{"formula": "rhombohedral Ba1 O8 S2 V1", "sg": "No. 148", "case": "neutral O vacancy (3-fold site), 36-atom supercell, elemental reference states", "xc": "r2SCAN+D3(BJ)", "defect formation energy [eV]": 3.21}
{"formula": "Pd2AuAgSn4", "sg": "P-3m1", "case": "neutral Au vacancy, 32-atom cell, from the pure elements", "xc": "PET-OMat-S (machine-learned potential)", "defect formation energy [eV]": 0.91}
{"formula": "Nb2MoAl9", "sg": "C2/m", "case": "neutral Mo-on-Al antisite (site 3 of 5), 36-atom cell, from the pure elements", "xc": "AM05", "remark": "doubtful: it includes the strain energy of another functional's geometry", "defect formation energy [eV]": 1.82}
{"formula": "cubic Au1 Ni3 O1", "sg": "No. 221", "case": "neutral Au vacancy, 35-atom supercell, elemental reference states", "xc": "r2SCAN+rVV10", "defect formation energy [eV]": 2.11}
{"formula": "AgCd2AlSe4", "sg": "I-42m", "case": "neutral Al vacancy, 32-atom cell, from the pure elements", "xc": "DFT-PBEsol", "defect formation energy [eV]": 4.47}
{"formula": "hexagonal O1 Sc3 Zn1", "sg": "No. 176", "case": "neutral O vacancy, 30-atom supercell, elemental reference states", "xc": "MACE-MPA-0 (machine-learned potential)", "defect formation energy [eV]": 6.23}
{"formula": "monoclinic B2 Ca3 Pt6 Si1", "sg": "No. 12", "case": "neutral B interstitial, 36-atom supercell, elemental reference states", "xc": "r2SCAN+SOC", "remark": "doubtful: it includes the strain energy of another functional's geometry", "defect formation energy [eV]": 2.19}
{"formula": "tetragonal Al6 Cu1 Ni3 Ru2", "sg": "No. 99", "case": "neutral Cu antisite on the Ru site (site 2 of 2), 48-atom supercell, elemental reference states", "xc": "PET-OMat-S (machine-learned potential)", "defect formation energy [eV]": 0.38}
{"formula": "rhombohedral N8 Y5 Zr3", "sg": "No. 166", "case": "neutral N vacancy (next to 3 Y and 3 Zr), 32-atom supercell, elemental reference states", "xc": "PET-OMat-S (machine-learned potential)", "defect formation energy [eV]": 4.11}
{"formula": "hexagonal Al1 Sb3 Zr5", "sg": "No. 193", "case": "neutral Sb antisite on the Al site, 36-atom supercell, elemental reference states", "xc": "DFT-HSE06", "remark": "doubtful: it includes the strain energy of another functional's geometry", "defect formation energy [eV]": -0.08}
{"formula": "TiAl2", "sg": "I41/amd", "case": "neutral Al vacancy (next to 8 Al and 4 Ti), 24-atom cell, Ti-rich", "xc": "DFT-PBEsol", "defect formation energy [eV]": 1.42}
{"formula": "orthorhombic Hg1 Se1", "sg": "No. 62", "case": "neutral Hg interstitial, Hg-rich case, periodic cell with 32 atoms", "xc": "r2SCAN+D3(BJ)", "defect formation energy [eV]": 1.27}
{"formula": "tetragonal Pd4 Ru1 Sc5", "sg": "No. 123", "case": "neutral Pd vacancy (site 2 of 2), 40-atom supercell, elemental reference states", "xc": "PET-MAD-S 1.6 (machine-learned potential)", "defect formation energy [eV]": 2.48}
{"formula": "cubic K2 O6 Ru1 Sc1", "sg": "No. 225", "case": "neutral O vacancy, 40-atom supercell, elemental reference states", "xc": "DFT (LDA)", "remark": "doubtful: it includes the strain energy of another functional's geometry", "defect formation energy [eV]": 2.28}
{"formula": "hexagonal Cu1 Gd3 S7 Sn1", "sg": "No. 173", "case": "neutral S vacancy (site 1 of 3), 24-atom supercell, elemental reference states", "xc": "DFT-HSE06", "remark": "doubtful: it includes the strain energy of another functional's geometry", "defect formation energy [eV]": 1.38}
{"formula": "tetragonal Fe2 Hf3 Ni1", "sg": "No. 123", "case": "neutral Ni vacancy, 24-atom supercell, elemental reference states", "xc": "r2SCAN-L", "remark": "doubtful: it includes the strain energy of another functional's geometry", "defect formation energy [eV]": 1.43}
{"formula": "tetragonal Ba1 Bi1 La1", "sg": "No. 139", "case": "neutral La vacancy, 30-atom supercell, elemental reference states", "xc": "DFT-PBEsol", "defect formation energy [eV]": 0.87}
{"formula": "Pb4S3Te", "sg": "Pm", "case": "neutral Pb vacancy (site 1 of 4), 32-atom cell, from the pure elements", "xc": "SCAN", "remark": "doubtful: it includes the strain energy of another functional's geometry", "defect formation energy [eV]": 2.27}
{"formula": "rhombohedral C3 Nb2 Ta1 W1", "sg": "No. 160", "case": "neutral Ta vacancy, 28-atom supercell, elemental reference states", "xc": "DFT-r2SCAN", "defect formation energy [eV]": 4.00}
{"formula": "tetragonal Cd6 S7 Zn1", "sg": "No. 119", "case": "neutral S vacancy (site 3 of 4), 28-atom supercell, elemental reference states", "xc": "DFT-HSE06", "defect formation energy [eV]": 2.90}
{"formula": "monoclinic Ag3 Rb1 Se2", "sg": "No. 12", "case": "neutral Ag antisite on the Rb site, 36-atom supercell, elemental reference states", "xc": "DFT-PBEsol", "defect formation energy [eV]": 2.93}
{"formula": "TaNbW2Co12", "sg": "Pmm2", "case": "neutral Co vacancy (site 2 of 8), 32-atom cell, from the pure elements", "xc": "DFT-PBEsol", "defect formation energy [eV]": 2.18}
{"formula": "trigonal Cs1 Fe1 O8 S2", "sg": "No. 147", "case": "neutral O vacancy (2-fold site), 36-atom supercell, elemental reference states", "xc": "DFT-HSE06", "remark": "not the ground state", "defect formation energy [eV]": 2.93}
{"formula": "triclinic C2 Hf4 N5 Zr3", "sg": "No. 1", "case": "neutral Zr vacancy (site 1 of 3), 42-atom supercell, elemental reference states", "xc": "DFT-PBEsol", "remark": "doubtful", "defect formation energy [eV]": 3.35}
{"formula": "monoclinic Si2 Sn1", "sg": "No. 6", "case": "neutral Si vacancy (site 3 of 8), Sn-rich case, periodic cell with 24 atoms", "xc": "DFT-r2SCAN", "defect formation energy [eV]": 2.07}
{"formula": "tetragonal Nb14 Sn1 Ta1", "sg": "No. 123", "case": "neutral Nb vacancy (site 1 of 5), 32-atom supercell, elemental reference states", "xc": "PET-OMAD-S (machine-learned potential)", "defect formation energy [eV]": 2.66}
{"formula": "trigonal Al6 Ga2 N7 P1", "sg": "No. 156", "case": "neutral Al antisite on the Ga site (next to 4 N), 48-atom supercell, elemental reference states", "xc": "SG4", "remark": "doubtful: it includes the strain energy of another functional's geometry", "defect formation energy [eV]": -1.63}
{"formula": "Yb2Sn", "sg": "P63/mmc", "case": "neutral Sn-on-Yb antisite (11-fold site), 36-atom cell, Sn-rich", "xc": "SevenNet-l3i5 (machine-learned potential)", "defect formation energy [eV]": 0.29}
{"formula": "trigonal Al3 As4 Ga1", "sg": "No. 156", "case": "neutral Al vacancy (site 6 of 6), 64-atom supercell, elemental reference states", "xc": "r2SCAN+D4", "remark": "doubtful: it includes the strain energy of another functional's geometry", "defect formation energy [eV]": 4.36}
{"formula": "tetragonal Cu1 Ga1 Hg2 Se4", "sg": "No. 121", "case": "neutral Cu antisite on the Ga site, 32-atom supercell, elemental reference states", "xc": "DFT-PBEsol", "defect formation energy [eV]": 1.43}
{"formula": "triclinic Al9 Mo2 Ni1", "sg": "No. 1", "case": "neutral N at an interstitial site, 36-atom supercell, elemental reference states", "xc": "SevenNet-l3i5 (machine-learned potential)", "defect formation energy [eV]": 0.19}
{"formula": "LaY14Zr", "sg": "P4/mmm", "case": "neutral Y vacancy (site 5 of 5), 32-atom cell, from the pure elements", "xc": "DFT-r2SCAN", "defect formation energy [eV]": 1.78}